Calculated properties

1. GeSbBr8 [P-1]: r²SCAN+rVV10 net magnetization 0.0 μB/atom
2. Bi3S5 [P21/m]: r²SCAN+rVV10 enthalpy of formation -0.4 eV/atom
3. Mo2Mn3Si [P63/mmc], (10-10) surface: r²SCAN+rVV10 surface energy σ 2.7 J m-2
4. BiRu3O9 [P3c1, No. 158]: HSE06 calculated bandgap 1.1 eV